| crystal | symmetry | system | method | result |
|---|---|---|---|---|
| InSbS | Cm, No. 8 | 121Sb Mössbauer spectroscopy | r²SCAN+rVV10 | average isomer shift relative to InSb -1.77 mm/s |
| Mn$_2$Pd$_4$GaSn | R$\bar{3}$m, No. 166 | - | DFT-r2SCAN | average volume of manganese atoms by Bader partitioning 11.2 Å³; average volume of palladium atoms by Bader partitioning 17.9 Å³; average volume of gallium atoms by Bader partitioning 12.8 Å³; average volume of tin atoms by Bader partitioning 17.2 Å³ |
| ScFe$_2$GeC | Cmcm, No. 63 | - | DFT-r2SCAN | stiffness coefficient c$_{44}$ 61.3 GPa; stiffness coefficient c$_{55}$ 96.9 GPa; stiffness coefficient c$_{66}$ 55.2 GPa |
| Ba2LaZrO6 | C2/m | - | DFT-r2SCAN | ΔH$_f$ -3.19 eV atom⁻¹ |
| CaGaF$_5$ | C2/c, No. 15 | - | DFT-HSE06 | computed VBM–CBM gap 8.46 eV |
| C$_{12}$H$_{16}$N$_6$O$_{10}$ | P$\bar{1}$, No. 2 | - | r²SCAN+rVV10 | stiffness coefficient c$_{45}$ 1.4 GPa; stiffness coefficient c$_{46}$ 1.1 GPa; stiffness coefficient c$_{56}$ 0.8 GPa |
| Mg7Pt2Au2 | Imm2 | - | DFT-r2SCAN | DOS(E$_F$) 0.30 per eV per atom |
| CuZnW2O8 | P1 | - | r²SCAN+U | magnitude of the spin contribution to the copper magnetic moment in the presence of SOC 0.74 μB |
| Ni$_3$S$_4$ (trinickel tetrasulfide) | Fd$\bar{3}$m, No. 227 | - | DFT-r2SCAN | DOS(E$_F$) 0.41 per eV per atom |
| YSc$_3$Ag$_4$ | P4/mmm, No. 123 | - | DFT-r2SCAN | L* (CIELAB colour) 68; colour parameter a* 6; CIE 1976 b* coordinate 4; chroma C* 7 |
| V2O3F3 | P1 | - | r²SCAN+U | stiffness coefficient c$_{44}$ 51.0 GPa; stiffness coefficient c$_{55}$ 46.0 GPa; stiffness coefficient c$_{66}$ 52.2 GPa; stiffness coefficient c$_{14}$ -15.8 GPa; stiffness coefficient c$_{15}$ 6.8 GPa; stiffness coefficient c$_{16}$ -4.6 GPa |
| V$_2$Rh$_2$Au | P4/mbm, No. 127 | - | DFT-r2SCAN | V/N 14.7 Å3/atom |
| TiRhAs | P$\bar{6}$2m, No. 189 | - | DFT-r2SCAN | As 4p PDOS per atom integrated over occupied states 3.7; occupied As 4p band center relative to the Fermi level -4.92 eV |
| Ni6AlSi | P4/mmm | - | DFT-r2SCAN | unscreened plasma frequency 4.42 eV; Fermi velocity v$_F$ (rms) 3.66 ×10⁵ m/s; ρλ 9.92 ×10⁻¹⁶ Ω m²; ħω_p,min 3.65 eV; largest principal value of ω$_p$ 5.67 eV; best-axis ρλ 6.30 ×10⁻¹⁶ Ω m² |
| UNb$_2$O$_6$ | C2/m, No. 12 | - | r²SCAN+U | average electron effective mass 6.10 m₀ |
| Sr$_6$Ca$_{12}$Mg | R$\bar{3}$, No. 148 | - | DFT-r2SCAN | average Bader charge of Sr 0.77 e; average Bader charge of Mg -3.22 e |